Task: estimate the r2SCAN+rVV10 with independent particles and G0W0's gap result for trigonal SrNa₂Se₂ (P3̄m1) (gap: G0W0, wavelength: 589, thickness: 500).
Answer: spread of the onset of absorption between polarisations 0.01 eV, absorption coefficient at 589 nm 0.00 per μm, electronic permittivity by independent particles 3.80 and Abbe number 21.4